Computed values

PBEsol gives rhombohedral Y4AuN3 (space group R-3m) (remark: the magnetic order is undecided) a maximum local magnetic moment of 0.08 μB, a μ_0M_s of 0.07 T and an absolute spin polarisation at the Fermi level of 21 %.
r2SCAN+U predicts that rhombohedral Na3CaFe2(PO4)3 (space group R-3c) has a maximum local magnetic moment of 3.47 μB.
r²SCAN predicts that tetragonal InNb2O6 (space group P4_2/mnm) (remark: the magnetic order is undecided) has a maximum local magnetic moment of 0.23 μB, a μ_0M_s of 0.11 T, an absolute spin polarisation at the Fermi level of 51 % and an energy advantage of parallel spin alignment over the best alternative arrangement of 0.0 meV per magnetic atom.
r²SCAN predicts that monoclinic K3Bi3Ti4V2O18 (space group Pm) has a maximum local magnetic moment of 0.64 μB, a μ_0M_s of 0.00 T and an energy advantage of parallel spin alignment over the best alternative arrangement of -63 meV per magnetic atom.
SCAN gives TiRuO4 (space group Cmmm) a maximum local magnetic moment of 1.03 μB, a μ_0M_s of 0.00 T and an energy advantage of parallel spin alignment over the best alternative arrangement of -96 meV per magnetic atom.
HSE06 predicts that rhombohedral MnAl3Sb3Se (space group R3m) has a maximum local magnetic moment of 4.48 μB, a μ_0M_s of 0.00 T and an energy advantage of parallel spin alignment over the best alternative arrangement of -22.1 meV per magnetic atom.
r²SCAN predicts that tetragonal Co7Ni8Ga (space group P4/mmm) has a maximum local magnetic moment of 2.01 μB, a μ_0M_s of 1.20 T, an absolute spin polarisation at the Fermi level of 65 % and an energy advantage of parallel spin alignment over the best alternative arrangement of 66 meV per magnetic atom.
r2SCAN+U predicts that orthorhombic CoSnTa2O8 (space group Immm) has a maximum local magnetic moment of 2.62 μB, a μ_0M_s of 0.00 T and an energy advantage of parallel spin alignment over the best alternative arrangement of -5 meV per magnetic atom.
r²SCAN predicts that NaCl-type CrTe has a maximum local magnetic moment of 3.86 μB, a μ_0M_s of 0.99 T, an absolute spin polarisation at the Fermi level of 100 % and an energy advantage of parallel spin alignment over the best alternative arrangement of 46 meV per magnetic atom. In experiments on CrTe (NiAs type, P63/mmc), the ordered moment is 2.45 μB (for Cr). In experiments on CrTe (rock salt, Fm-3m), the saturation magnetisation is 0.0151 T (along [111], 300 K, approximate, 50 nm film on MgO(111), SQUID magnetometry).
r2SCAN+U predicts that rhombohedral MnTi2GeO6 (space group R3) has a maximum local magnetic moment of 4.20 μB, a μ_0M_s of 0.00 T and an energy advantage of parallel spin alignment over the best alternative arrangement of -1 meV per magnetic atom.
r2SCAN+U predicts that rhombohedral NiPd3O6 (space group R3) has a maximum local magnetic moment of 1.65 μB and a μ_0M_s of 0.00 T.
r²SCAN gives KMn3 (space group P63/mmc) a maximum local magnetic moment of 3.97 μB, a μ_0M_s of 0.00 T, an absolute spin polarisation at the Fermi level of 0.00 % and an energy advantage of parallel spin alignment over the best alternative arrangement of -143 meV per magnetic atom.